{"formula": "L12 Ir3Ti", "sg": "Pm-3m", "case": "external pressure of 2 GPa", "xc": "HISS+SOC", "elastic constant C44 [GPa]": 290.1, "Voigt-Reuss-Hill Poisson ratio ν_VRH": 0.241, "polycrystalline longitudinal sound velocity [km/s]": 5.935, "polycrystalline shear wave velocity [km/s]": 3.467, "Debye characteristic temperature from elastic data [K]": 476.3}